First-principles data

InS2Te in R-3m, #166, (11-20) facet, 5.7 Å film
functional: r2SCAN
remark: doubtful: the k-mesh, or the interpolation on it, may be too coarse
electronic density of states near the Fermi level (within about 0.2 eV): 0.282 states/eV per atom